First-principles data

r2SCAN+rVV10 gives a neutral Pd vacancy defect (next to 4 Bi and 8 Pd) in MnPd$_{6}$Bi (space group #123) (32-atom simulation cell) a density of states within about 0.4 eV of the Fermi level of 0.589 states/eV per atom, a spin polarisation near the Fermi level of -0.96 %, a net spin moment of the cell of 19.32 μB and a largest spin moment on one atom of 4.330 μB.
PET-MAD-S 1.6 (machine-learned potential) predicts that Ta$_{2}$NbW$_{5}$ (space group #139) has a shear modulus (Hill average) of 83.75 GPa, a Young's modulus (Hill average) of 219.2 GPa, an elastic constant C11 of 303.8 GPa, an elastic constant C12 of 129.4 GPa, an elastic constant C13 of 140.8 GPa and an elastic constant C33 of 291.0 GPa.